Computed values

Calculations on SrAl2Cm2O7 [I4/mmm] with hybrid DFT (HSE06) yield a calculated band gap of 4.74 eV.